Computed values

The reaction AlEt3 → AlEt2* + Et* (AlEt3 = triethylaluminium) at a full inhibitor layer of aniline (bound by aniline → C6H6N* + ½ H2; 1.9 per nm²) on clean (0001) surface of ruthenium (1.57 nm² cell) was studied in r2SCAN+rVV10 (remark: not checked against measurements; from a constrained structure, not a true saddle), where its energy of the transition state with respect to the separated reactants equals -1.28 eV and its barrier height measured from the adsorbed state equals 0.60 eV. Within optB88-vdW//r2SCAN+rVV10, the reaction Hf(NMe2)4 → C8H23HfN4* + H* (by C-H scission; Hf(NMe2)4 = tetrakis(dimethylamido)hafnium) at a full inhibitor layer of 1,3-diisopropylimidazol-2-ylidene (bound by IiPr → C9H15N2* + ½ H2; 1.3 per nm²) on bare W(110) (1.48 nm² cell) (remark: not checked against measurements) is found to have an energy of the transition state with respect to the separated reactants of -0.52 eV, a barrier height measured from the adsorbed state of 0.73 eV, a ΔETS = ETS(with inhibitor) − ETS(without inhibitor), best site on each surface of 2.41 eV and an E(adsorbed products) − E(separated reactants) of -1.52 eV. Within r2SCAN+rVV10, the reaction MoCl5 → MoCl4* + Cl* at a full inhibitor layer of butyl(dimethylamino)dimethylsilane (bound by SiMe2(nBu)(NMe2) → SiC8H20N* + ½ H2; 2.0 per nm²), less one molecule per cell, on clean (110) surface of molybdenum (1.54 nm² cell) (remark: not checked against measurements; from a constrained structure, not a true saddle) is found to have an energy of the transition state with respect to the separated reactants of -6.63 eV and a barrier height measured from the adsorbed state of 0.14 eV. The reaction Ru(tmm)(CO)3 → Ru(tmm)(CO)2* + CO (Ru(tmm)(CO)3 = tricarbonyl(trimethylenemethane)ruthenium) at a full inhibitor layer of benzoic acid (bound by PhCOOH + NH2* → C7H5O2* + NH3; 4.3 per nm²), less one molecule per cell, on amorphous Si3N4 with 4.3 NH2 and 4.3 NH per nm² (1.16 nm² cell) was studied in rev-vdW-DF2//r2SCAN+rVV10 (remark: not checked against measurements; a higher saddle may lie on the way; from a constrained structure, not a true saddle; its edge-sharing tetrahedra may be unusually reactive; one patch of a glass that a learned potential made; the slab has a lower form), where its energy of the transition state with respect to the separated reactants equals 2.74 eV, its barrier height measured from the adsorbed state equals 3.22 eV and its ΔETS = ETS(with inhibitor) − ETS(without inhibitor), best site on each surface equals 1.76 eV. Within HSE06-D3(BJ)//r2SCAN+rVV10, the reaction [C2H5O]* + Ru(tmm)(CO)3 → [C2H5O]Ru(tmm)(CO)2* + CO (Ru(tmm)(CO)3 = tricarbonyl(trimethylenemethane)ruthenium) at a full inhibitor layer of ethanol (bound by EtOH + OH* → C2H5O* + H2O; 4.7 per nm²) on amorphous Ta2O5 with 4.7 OH/nm² (1.27 nm² cell) (remark: not checked against measurements; from a constrained structure, not a true saddle; one patch of a glass that a learned potential made; the slab has a lower form; the true top may be higher) is found to have an energy of the transition state with respect to the separated reactants of 1.71 eV and a barrier height measured from the adsorbed state of 2.26 eV. The reaction Ru(PhEt)(Et-chd) → Ru(PhEt)* + Et-chd* (Ru(PhEt)(Et-chd) = (1-ethyl-1,4-cyclohexadiene)(ethylbenzene)ruthenium) at a full inhibitor layer of acetic acid (bound by AcOH → C2H3O2* + ½ H2; 5.6 per nm²) on clean TiN(100) (1.78 nm² cell) was studied in r2SCAN+rVV10 (remark: not checked against measurements; a structure isn't fully relaxed; from a constrained structure, not a true saddle), where its energy of the transition state with respect to the separated reactants equals 4.31 eV and its ΔETS = ETS(with inhibitor) − ETS(without inhibitor), best site on each surface equals 4.20 eV. The reaction Si-H* + Ru(EtCp)2 → Si-Ru(EtCp)* + EtCpH (Ru(EtCp)2 = bis(ethylcyclopentadienyl)ruthenium) at a full inhibitor layer of (dimethylamino)trimethylsilane (bound by SiMe3(NMe2) + H* → SiC3H9* + C2H7N; 3.4 per nm²), less one molecule per cell, on Si(100)-(2×1), with one OH and one H on each dimer, and every OH on the same side of the row (1.18 nm² cell) was studied in rev-vdW-DF2//r2SCAN+rVV10 (remark: not checked against measurements), where its energy of the transition state with respect to the separated reactants equals 2.58 eV, its barrier height measured from the adsorbed state equals 3.46 eV, its E(adsorbed products) − E(separated reactants) equals 1.58 eV and its overall reaction energy, separated reactants to separated products equals 1.39 eV. Within HSE06-D3(BJ)//r2SCAN+rVV10, the reaction [C2H3O2]* + MoCl5 → Cl* + [C2H3O2]MoCl4* at a full inhibitor layer of acetic acid (bound by AcOH + OH* → C2H3O2* + H2O; 5.4 per nm²) on amorphous Al2O3 with 7.2 OH/nm² (1.11 nm² cell) (remark: not checked against measurements; an unconfirmed saddle; one patch of a glass that a learned potential made; other bonds change too; the reference layer relaxed to a lower form; the slab has a lower form) is found to have an energy of the transition state with respect to the separated reactants of 1.04 eV and a barrier height measured from the adsorbed state of 2.26 eV. The reaction O-H* + AlCl3 → O-AlCl2* + HCl on amorphous SiO2 with 4.1 OH/nm² (1.45 nm² cell) was studied in ωB97M-V//r2SCAN+rVV10 (remark: r2SCAN+rVV10 missed its lab check on barriers; one patch of a glass that a learned potential made; the slab has a lower form), where its energy of the transition state with respect to the separated reactants equals -1.04 eV. Within optB88-vdW//r2SCAN+rVV10, the reaction MoCl5 → MoCl4* + Cl* at a full inhibitor layer of butylphosphonic acid (bound by BuPO3H2 + OH* → PC4H10O3* + H2O; 1.4 per nm²) on amorphous WO3 with 4.1 OH per nm² (a model of tungsten's native oxide) (1.46 nm² cell) (remark: not checked against measurements; from a constrained structure, not a true saddle; one patch of a glass that a learned potential made) is found to have an energy of the transition state with respect to the separated reactants of -0.67 eV, a barrier height measured from the adsorbed state of 0.31 eV and a ΔETS = ETS(with inhibitor) − ETS(without inhibitor), best site on each surface of 0.15 eV. The reaction Si-O + HF → Si-F + H-O of one molecule with one Si-O bond in amorphous Si30B8O72 (borosilicate glass, 4 B : 15 Si) (at one 1.63 Å bond picked for a low transition state, with the attacked Si bonded to 4 O, and the leaving O to 2 Si at an angle of 133° to the bond) was studied in r2SCAN on r2SCAN+rVV10 geometries (remark: barely checked against measurements; the glass is a bond-switching model; probably about 0.2 eV too low, to judge by coupled cluster on molecules), where its ΔE‡ (relative to the separated gas molecule and glass) equals 0.69 eV and its energy barrier relative to the most stable pre-reaction complex at the bond equals 1.11 eV. The reaction MoCp2H2 → C10H11Mo* + H* (by C-H scission; MoCp2H2 = bis(cyclopentadienyl)dihydridomolybdenum) on bare Co(0001) (0.84 nm² cell) was studied in RPBE//r2SCAN+rVV10 (remark: r2SCAN+rVV10 missed its lab check on barriers; a higher saddle may lie on the way), where its energy of the transition state with respect to the separated reactants equals 0.69 eV. Within r2SCAN+rVV10, the reaction MoCl5 → MoCl4* + Cl* at a full inhibitor layer of (dimethylamino)trimethylsilane (bound by SiMe3(NMe2) + H* → SiC3H9* + C2H7N; 3.4 per nm²) on amorphous TiO2 with 4.1 OH/nm² (1.46 nm² cell) (remark: not checked against measurements; from a constrained structure, not a true saddle; one patch of a glass that a learned potential made; the top may be a constrained point on the way into the layer) is found to have an energy of the transition state with respect to the separated reactants of 0.06 eV and a ΔETS = ETS(with inhibitor) − ETS(without inhibitor), best site on each surface of 1.47 eV. Within HSE06-D3(BJ)//r2SCAN+rVV10, the reaction O-H* + Hf(NMe2)4 → O-Hf(NMe2)3* + HNMe2 (Hf(NMe2)4 = tetrakis(dimethylamido)hafnium) at a full inhibitor layer of methanethiol (bound by MeSH + OH* → CH3S* + H2O; 3.3 per nm²) on amorphous HfO2 with 6.7 OH/nm² (1.19 nm² cell) (remark: not checked against measurements; from a constrained structure, not a true saddle; one patch of a glass that a learned potential made) is found to have an energy of the transition state with respect to the separated reactants of -1.40 eV and a ΔETS = ETS(with inhibitor) − ETS(without inhibitor), best site on each surface of 0.66 eV. The reaction Hf(NMe2)4 → Hf(NMe2)3* + NMe2* (Hf(NMe2)4 = tetrakis(dimethylamido)hafnium) at a full inhibitor layer of butylphosphonic acid (bound by BuPO3H2 → PC4H10O3* + ½ H2; 5.4 per nm²), less one molecule per cell, on bare Cu(111) (1.48 nm² cell) was studied in r2SCAN+rVV10 (remark: not checked against measurements; a surface atom is drawn up, over an unknown barrier; from a constrained structure, not a true saddle; the inhibitors move aside, over an unknown barrier; the reference layer relaxed to a lower form), where its energy of the transition state with respect to the separated reactants equals 3.25 eV and its barrier height measured from the adsorbed state equals 3.80 eV. Within rev-vdW-DF2 on r2SCAN+rVV10 geometries, the reaction Si-H + H2O → Si-OH + H2 of one molecule with one Si-H bond in a-SiCN:H (39 at.% H, Si36N22C28H54) (at one 1.48 Å bond picked for a low product, with the attacked Si bonded to 2 H, 1 N and 1 C, and the leaving H to 1 Si) (remark: barely checked against measurements; the glass is a bond-switching model; probably about 0.2 eV too low, to judge by coupled cluster on molecules) is found to have a ΔE‡ (relative to the separated gas molecule and glass) of 1.25 eV and an energy barrier relative to the most stable pre-reaction complex at the bond of 1.60 eV. The reaction Ru(EtCp)2 → C14H17Ru* + H* (by C-H scission; Ru(EtCp)2 = bis(ethylcyclopentadienyl)ruthenium) at a full inhibitor layer of aniline (bound by aniline + OH* → C6H6N* + H2O; 4.2 per nm²) on OH-covered Cu2O(100) (5.6 bridging OH per nm²), a model for native Cu oxide (1.43 nm² cell) was studied in optB88-vdW//r2SCAN+rVV10 (remark: not checked against measurements; a surface atom is drawn up, over an unknown barrier; from a constrained structure, not a true saddle), where its energy of the transition state with respect to the separated reactants equals 2.73 eV, its barrier height measured from the adsorbed state equals 3.65 eV and its ΔETS = ETS(with inhibitor) − ETS(without inhibitor), best site on each surface equals 2.25 eV. The reaction Zr-O + NH3 → Zr-NH2 + H-O of one molecule with one Zr-O bond in amorphous phase of ZrO2 (at one 2.02 Å bond picked as typical, with the attacked Zr bonded to 7 O, and the leaving O to 3 Zr at angles of 107° and 145° to the bond) was studied in r2SCAN on r2SCAN+rVV10 geometries (remark: barely checked against measurements; a learned potential made the glass; other bonds change too; probably about 0.2 eV too low, to judge by coupled cluster on molecules; the search is unsure in glasses with a metal; the attacked bond doesn't fully break), where its ΔE‡ (relative to the separated gas molecule and glass) equals 3.22 eV. Within r2SCAN on r2SCAN+rVV10 geometries, the reaction Si-C + H2 → Si-H + H-C of one molecule with one Si-C bond in organosilicate glass (SiCOH) with 25% of its bridges as Si-CH2-Si (Si32C16O48H32 model) (at one 1.87 Å bond picked as typical, with the attacked Si bonded to 1 O and 3 C, and the leaving C to 2 H and 2 Si at angles of 109°, 110° and 116° to the bond) (remark: barely checked against measurements; the glass is a bond-switching model; other bonds change too; probably about 0.2 eV too low, to judge by coupled cluster on molecules) is found to have a ΔE‡ (relative to the separated gas molecule and glass) of 3.15 eV and an energy barrier relative to the most stable pre-reaction complex at the bond of 3.15 eV.